Calculated properties

PBEsol predicts that a neutral Ta monovacancy (site 2 of 2) in Ta3NbSi4C8 [I-4m2] (cell size N_atoms = 32) has an average outward displacement of the defect's nearest neighbors of 0.095 Å and a max. displacement of host atoms of 0.100 Å. PBEsol predicts that a neutral Se monovacancy in Pb3S2Se [P-3m1] (cell size N_atoms = 24) has an average outward displacement of the defect's nearest neighbors of -0.074 Å and a max. displacement of host atoms of 0.119 Å.